## monoclinic HfO₂(001) after fluorination, with 7.6 F atoms/nm² in bridge sites, Cl atom (bonded to Ti; Cl-Ti 2.19 Å) of intact adsorbed TiCl4, areal coverage of 0.95 per square nanometer
HSE06 ΔSCF on r²SCAN+rVV10 geometries results
remark: its lab check passed, but had no case like this; one of several forms of this termination; the surface is metastable, as it has a lower form
Cl 2p3/2 binding energy (referenced to the vacuum level of the adsorbate-free surface, calibrated to one measured line): 204.46 eV